{"compound": "pristine Mo(110)", "system": "band of the antisymmetric deformation of CH3 bonded to three Mo (the higher in wavenumber of 2 such; one mode per cell) at the reacting site after the step NMe2* → NMe* + CH3* (earlier: NMe2 is adsorbed alone), in-plane cell area of 1.1 nm²", "method": "r2SCAN+rVV10", "remark": "such values missed their lab check in r2SCAN+rVV10; the product may have lower forms", "harmonic vibrational frequency [cm⁻¹]": 1334, "harmonic wavenumber with deuterium substituted for hydrogen [cm⁻¹]": 966}
{"compound": "the reaction RuCl2(CO)3* → RuCl(CO)3* + Cl* on Al-terminated RuAl(100) precovered with 14.9 Al per nm²", "system": "1.07 nm² cell", "method": "harmonic transition-state theory on RPBE//rev-vdW-DF2", "remark": "it may split as it lands; the layer is metastable; a lower path, on which other bonds change too, may exist; may be too fast, as any rise to the separated fragments isn't counted", "base-10 logarithm of the forward reaction rate constant in s⁻¹ at 200 °C": 6.1, "base-10 logarithm of the forward reaction rate constant in s⁻¹ at 300 °C": 7.3, "base-10 logarithm of the forward reaction rate constant in s⁻¹ at 400 °C": 8.1}
{"compound": "an O vacancy with added 2 H near the interface of La-doped HfO2/SiO2 on Si(001)", "system": "0.2 Å into the amorphous HfO2 from interface 2, the first interface of SiO2 with HfO2", "method": "TASK", "remark": "one site in one model; shallow levels aren't counted", "preferred charge state for a Fermi level at the Si valence-band edge [e]": 2, "stable charge q with the Fermi energy at the bottom of the Si conduction band [e]": 0.00}
{"compound": "ordered AlSb0.5As0.5", "space_group": "#115", "system": "Bi-on-Sb substitution, alloy with ordered site occupancies", "method": "HSE", "only stable charge state [e]": 0.00}
{"compound": "a-Si2N2O", "system": "reaction Si-N + H2S → Si-SH + H-N of one molecule with one Si-N bond, at one 1.72 Å bond picked for a low transition state, with the attacked Si bonded to 1 O and 3 N, and the leaving N to 3 Si at angles of 87° and 122° to the bond, before the molecule comes", "method": "r2SCAN+rVV10", "remark": "a learned potential made the glass", "Bader effective charge of the Si being attacked [e]": 3.13, "QTAIM charge of the leaving N atom [e]": -2.29}
{"compound": "TaC (tantalum carbide)", "space_group": "#225", "system": "free-standing 1.27 nm diameter [110] nanowire, 36 atoms/cell, cell formula Ta18C18, 300 K, I ∥ wire axis", "method": "PBEsol on rescaled r2SCAN geometries", "remark": "not checked against measurements; functionals differ widely on its moments; its moments gain little, and may vanish with more k-points", "G_ball [G₀]": 9.52, "Sharvin conductance per unit cross section G_Sh/A [×10¹⁵ S/m²]": 0.587, "Sharvin conductance per unit area relative to the bulk value": 0.543, "conductivity ratio σ/σ_bulk assuming equal, constant relaxation times": 0.211}
{"compound": "pristine Ru(0001)", "system": "band of the W-F stretch of F bonded to Ru and W (mixed with the skeletal bend at W bonded to five F and three Ru; the lower in wavenumber of 2 such; one mode per cell) at the reacting site before the step WF5* → WF4* + F* (earlier: WF6 dissociates at its bond to F), in-plane cell area of 1.0 nm²", "method": "rev-vdW-DF2", "mean internuclear distance r of the bonds taking part in the stretch [Å]": 2.040}
{"compound": "Ir", "space_group": "Fm-3m", "system": "cleavage through a sheet of interstitial C in the (111) plane, 3.91 C per nm² or 1 per 4 primitive cells of the plane, neutral cell, cut between atomic planes 2.22 Å apart, with C on the relaxed surface after cleaving", "method": "r²SCAN", "vacuum work function (of the face with C) [eV]": 5.79}
{"compound": "metal-ferroelectric-metal stack of (001)-oriented P4mm PbZr0.5Ti0.5O3 and Ni(001) electrodes at zero bias", "system": "16 cation planes thick, ending in (Zr,Ti)O2 below and PbO above, ordered alloy, fcc Ni strained to fit the film, single domain, polarized away from the top interface", "method": "r2SCAN+rVV10", "remark": "not checked against measurements", "average out-of-plane polar cation–anion displacement in the bulk [Å]": 0.42}
{"compound": "elementary step ZrI4(ads) + AlH2(ads) → AlH2I(ads) + ZrI3(ads) on Al-terminated D0_23 ZrAl3(110)", "method": "RPBE//rev-vdW-DF2", "activation barrier from reactants adsorbed at infinite separation [eV]": 0.99}
{"compound": "InP", "space_group": "F-43m", "system": "Ga on In's site at the P core of the 90° Shockley partial, Burgers vector 1/6⟨112⟩, line along ⟨110⟩, glide plane (111), core structure: glide set, with the double-period reconstruction, one defect per 16.7 Å of line", "method": "r²SCAN", "distance between Ga and its closest neighboring atom at the core, charge 0 [Å]": 2.37, "Löwdin charge on Ga at the dislocation core in charge state 0 [e]": 0.15, "distance of the lowest-energy site from the dislocation core centre, charge state 0 [Å]": 6.5, "excess Voronoi cell volume in the defect-free core at its preferred segregation site (charge state 0) [%]": -3.4}
{"compound": "bare β-Si3N4(10-10)", "system": "surface N atom (bonded to 2 Si, and to Al of the adsorbate; level with the adsorbate-free surface's top heavy atom; one of 2 alike) beside reacted AlCl3 (split into AlCl (on N) and 2 × Cl (on Si)), coverage 0.76 per nm²", "method": "r2SCAN ΔSCF on r2SCAN+rVV10 geometries", "remark": "its lab check passed, but had no case like this; other products may be lower", "BE(N 1s) relative to E_vac of the surface prior to adsorption (single-line experimental calibration) [eV]": 402.63, "N 1s chemical shift referenced to the substrate's own N 1s line [eV]": -0.89, "initial-state contribution to the N 1s core-level shift relative to the substrate peak [eV]": -0.99, "final-state contribution to the N 1s core-level shift relative to the substrate peak [eV]": 0.10}
{"compound": "alpha-aluminum oxide", "system": "complex formed by a Ga-on-Al substitution and the Al vacancy, charge -1, spin 1, about C1 symmetry, nucleus: O with 4 Al at 1.86 to 2.04 Å, 9.21 Å from the atom with the most spin", "method": "DD-PBE0 on HSE06 geometries", "¹⁷O hyperfine coupling (A_xx + A_yy + A_zz)/3 [MHz]": -9.45, "anisotropic part b of the ¹⁷O hyperfine interaction (A∥ = a_iso + 2b) [MHz]": -8.54, "¹⁷O quadrupolar coupling constant C_Q [MHz]": -1.05, "integrated spin magnetization in the atom's Voronoi volume [electrons]": 0.094}
{"compound": "α-cristobalite SiO2(101) surface with 4.9 single silanol groups per nm²", "system": "band of the antisymmetric Hf-Cl stretch of Cl bonded to Hf (one mode per cell) at the reacting site before the step O-HfCl3* + H2Se → O-HfCl2(SeH)* + HCl (earlier: HfCl4 binds at O-H and loses Cl as HCl), in-plane cell area of 1.6 nm²", "method": "r2SCAN+rVV10", "remark": "such values missed their lab check in r2SCAN+rVV10; less sure, as it couples to atoms that were held", "harmonic vibrational frequency [cm⁻¹]": 355, "harmonic wavenumber with deuterium substituted for hydrogen [cm⁻¹]": 353}
{"compound": "aqueous conversion of [WO(C2H3O2)(OH)2(H2O)2] (distorted octahedral, doublet, ligand bound by 1 carboxyl O) to [WO(C2H4O2)(OH)3] (trigonal bipyramidal, doublet, ligand bound by 1 carboxyl O, protonated at carboxyl O)", "system": "balanced by liquid water; ligand, in any protonation state: acetate", "method": "r2SCAN-D4/SMD//B3LYP-D4 with no outer waters", "remark": "not checked against measurements", "change in standard Gibbs free energy at 25 °C [kJ/mol]": 9.4}
{"compound": "β-ZrF4(100) with one additional formula unit of ZrF4", "system": "ligand transfer F* + CCl4 → Cl* + CFCl3, which hands Cl to the added Zr atom (originally bonded to 6 F), surface area of 1.54 nm² per cell", "method": "r2SCAN+rVV10", "remark": "not checked against measurements", "adsorption energy before reaction (negative if bound) [eV]": -0.44, "overall reaction energy, separated reactants to separated products [eV]": 0.19, "reaction energy from the separated reactants to the adsorbed products, before desorption [eV]": -0.27, "product desorption energy [eV]": 0.46, "ΔE_r between separated reactants and separated products, surface in its lowest-lying structure found [eV]": 0.01}